Computed values

Gd5B8Ge2 in P4/mbm by PBE+U -> net magnetization 2.38 μ_B/atom
KCo₂Zn₉ in P6/mmm by LDA (remark: without LO-TO splitting) -> ω_max(Γ) 346 1/cm